DFT (r2SCAN) run on amorphous InGaZnO4 of low density (4.75 g/cm³), O atom (bonded to 1 In, 1 Ga and 1 Zn at 1.83 to 2.04 Å), defect-free, quenched sample 3 (remark: such values missed their lab check; a learned potential made the glass) finished: quadrupole coupling C_Q of ¹⁷O = 5.02 MHz, field-gradient asymmetry η = 0.32
transition-state theory on r²SCAN+rVV10 run on fluorine-functionalized amorphous SiO2 at a coverage of 4.1 F/nm², reaction F* + HfCl4 → Cl* + HfFCl3, 1.45 nm² slab cell, gas phase at 10 Pa (remark: this method missed its lab check on sticking probabilities; an unconfirmed saddle; one patch of a glass that a learned potential made; the slab has a lower form; with estimated vibrations) finished: log10 of the net rate per site in s⁻¹, ignoring competing reactions (150 °C) = -5.5, log10 of the net rate per site in s⁻¹, ignoring competing reactions (250 °C) = -4.6, log10 of the net rate per site in s⁻¹, ignoring competing reactions (350 °C) = -3.8, log10 of the net rate per site in s⁻¹, ignoring competing reactions (450 °C) = -3.3